Simulation summary

| Crystal | Symmetry | Case | Functional | Remark | Isotropic component of the aluminum-27 hyperfine interaction [MHz] | ²⁷Al dipolar hyperfine coupling b (A∥ = a_iso + 2b) [MHz] |
|---|---|---|---|---|---|---|
| α-Al₂O₃ | R-3c | complex formed by substitutional Hf on the Al site and an Al-site vacancy, charge -3, spin 1/2, about C1 symmetry, nucleus: Al with 6 O at 1.83 to 1.99 Å, 2.92 Å from the atom with the most spin | r2SCAN on HSE06 geometries | the isotropic part lacks core polarization | 20.1 | 0.48 |
| AlN | - | complex formed by substitutional Si on the Al site and substitutional Zn on the Al site, charge +1, spin 1/2, about C1 symmetry, nucleus: Al with 4 N at 1.87 to 1.90 Å, 1.9 Å from the atom with the most spin | PBEsol on HSE06 geometries | the isotropic part lacks core polarization | -15.3 | 0.59 |